Compound, Case, Method, Remark, Shortest edge of the pseudocubic cell [Å], Middle edge of the pseudocubic cell [Å], Longest edge of the pseudocubic cell [Å]
P42/nmc-phase ZrO2 whose cation sites are 12.5% La and whose anion sites are 6.25% F, "zero pressure, one Zr28La4O60F4 SQS", DFT-r2SCAN, "not checked against measurements; the tetragonal cell is distorted, and is tetragonal only on average", 5.191, 5.192, 5.281
"monoclinic (P21/c) ZrO2 with Y on 12.5% of the cation sites and compensating vacancies on 3.12% of the O sites, with the dopants filling adjacent cation planes in turn, normal to the polar phase's c axis", "stress-free, Zr28Y4O62 cell", DFT-HSE06, not checked against measurements, 5.190, 5.224, 5.346